Simulation summary

Compound; Case; Method; Remark; Result
the aqueous cleavage of the Si-O bond of Si(CH2SiH3)(OH)2-OSiH3 (a cluster model of a low-k film or a silane's monolayer) by HF2⁻; 3 further explicit waters, etchant at 1 mol/L, associative path; ωB97M-V/C-PCM//B3LYP-D4; this method missed its lab check; "Gibbs free energy of the first transition state (Si-F bond formation) relative to the separated reactants at 25 °C 56.9 kJ mol⁻¹; ΔG of the adduct intermediate with respect to the separate reactants at 25 °C 44.6 kJ mol⁻¹; ΔG(separated reactants → TS2) for Si–O bond cleavage with transfer of hydrogen at 25 °C 51.6 kJ mol⁻¹"
cleavage of the Si–Si bond in the Si cluster model SiH(SiH3)F-SiH3 by aqueous OH⁻; 1 M etchant, 3 more waters treated explicitly, associative channel; r2SCAN-D4/SMD//B3LYP-D4; this method missed its lab check; free energy of TS1 with respect to the isolated reactants at 25 °C (Si–O formation with 2 H transfers) 26.3 kJ mol⁻¹
the aqueous cleavage of the Si-N bond of SiF3-N(SiH3)2 (a cluster model of silicon nitride) by F⁻; 1 further explicit water, etchant at 1 mol/L, associative path; LC-ωPBE-D3(BJ)/SMD//B3LYP-D4; "this method missed its lab check; in ωB97M-V/SMD it lies below a neighboring minimum, so is no barrier from that side; with so few waters the separated reactants lie too high, so the etchant seems too reactive"; Gibbs free energy of the first transition state (Si-F bond formation) relative to the separated reactants at 25 °C 35.4 kJ mol⁻¹